At the r²SCAN level, an In₃Al/SiO₂ stack (remark: a learned potential made the glass) shows an effective work function of 3.943 eV, a work function of the parted electrode of 4.030 eV and a unrelaxed work of separation of 0.073 J/m².

At the r²SCAN level, a crystalline MoZrN₂/HfO₂ stack, interfacial oxygen 2 nm⁻² (remark: a learned potential made the glass; this method failed its lab check) shows an effective work function of 4.175 eV.

At the r²SCAN level, a crystalline MoC/HfSiO₄ stack (remark: a learned potential made the glass; this method failed its lab check) shows an effective work function of 4.758 eV.

According to r²SCAN, crystalline MoTaC2 on amorphous Al2O3 (remark: a learned potential made the glass; this method failed its lab check) has an effective work function of 4.245 eV.

At the r²SCAN level, crystalline W3NbC4 on amorphous Al2O3 with 7 O/nm² between them (remark: a learned potential made the glass; this method failed its lab check) shows an effective work function of 4.978 eV.

According to r²SCAN, an Y₃Cd/Al₂O₃ stack (remark: a learned potential made the glass; this method failed a lab check: effective work function on HfO₂) has an effective work function of 3.477 eV.

According to r²SCAN, NiPd on amorphous HfO2 (remark: a learned potential made the glass; this method failed a lab check: effective work function on HfO₂) has an effective work function of 4.624 eV.

At the r²SCAN level, a largely disordered BaY/HfO₂ stack, interfacial oxygen 7 nm⁻² (remark: a learned potential made the glass; this method failed its lab check) shows an effective work function of 3.326 eV.

At the r²SCAN level, a Sr₃Mo/ZrO₂ stack (remark: a learned potential made the glass; this method failed a lab check: effective work function on HfO₂) shows an effective work function of 3.596 eV.

According to r²SCAN, a Ti₃Pb/ZrO₂ stack (remark: a learned potential made the glass; this method failed a lab check: effective work function on HfO₂) has an effective work function of 3.757 eV.

At the r²SCAN level, a crystalline WC/HfO₂ stack, interfacial oxygen 4.5 nm⁻² (remark: a learned potential made the glass; this method failed its lab check) shows an effective work function of 5.303 eV.

At the r²SCAN level, a Pt₃Ag/SiO₂ stack (remark: a learned potential made the glass) shows an effective work function of 4.425 eV, a work function of the parted electrode of 4.367 eV and a unrelaxed work of separation of 0.362 J/m².

According to r²SCAN, a Ru₃Co/HfO₂ stack (remark: a learned potential made the glass; this method failed a lab check: effective work function on HfO₂) has an effective work function of 4.455 eV.

At the r²SCAN level, a Ga₃Ta/Al₂O₃ stack (remark: a learned potential made the glass; this method failed a lab check: effective work function on HfO₂) shows an effective work function of 3.940 eV.

According to r²SCAN, a W₃Zr/SiO₂ stack (remark: a learned potential made the glass) has an effective work function of 3.746 eV and a work function of the parted electrode of 3.415 eV.

According to r²SCAN, a Fe₃Al/Al₂O₃ stack (remark: a learned potential made the glass; this method failed a lab check: effective work function on HfO₂) has an effective work function of 4.087 eV.

At the r²SCAN level, a largely disordered Ba₃Ru/ZrO₂ stack, interfacial oxygen 7 nm⁻² (remark: a learned potential made the glass; this method failed its lab check) shows an effective work function of 3.419 eV.

According to r²SCAN, a CaRu/HfO₂ stack (remark: a learned potential made the glass; this method failed a lab check: effective work function on HfO₂) has an effective work function of 3.317 eV.

At the r²SCAN level, an Ir₃V/ZrO₂ stack (remark: a learned potential made the glass; this method failed a lab check: effective work function on HfO₂) shows an effective work function of 4.552 eV.

At the r²SCAN level, a crystalline Pt₃Cu/Al₂O₃ stack, interfacial oxygen 2 nm⁻² (remark: a learned potential made the glass; this method failed its lab check) shows an effective work function of 6.141 eV.

At the r²SCAN level, a crystalline TiW/ZrO₂ stack, interfacial oxygen 7 nm⁻² (remark: a learned potential made the glass; this method failed its lab check) shows an effective work function of 4.010 eV.

At the r²SCAN level, largely disordered Pt3Y on amorphous HfO2 with 4.5 O/nm² between them (remark: a learned potential made the glass; this method failed its lab check) shows an effective work function of 5.133 eV.

At the r²SCAN level, a crystalline CrNi/ZrO₂ stack, interfacial oxygen 2 nm⁻² (remark: a learned potential made the glass; this method failed its lab check) shows an effective work function of 4.286 eV.

According to r²SCAN, a PbTc/ZrO₂ stack (remark: a learned potential made the glass; this method failed a lab check: effective work function on HfO₂) has an effective work function of 4.070 eV.